First-principles data

crystal & symmetry & theory & average nearest-neighbor distance at the 3-coordinate S site [angstrom] \\
\hline
SnPtS$_4$ (tin platinum sulfide) & P2/m & r2SCAN meta-GGA & 2.488 \\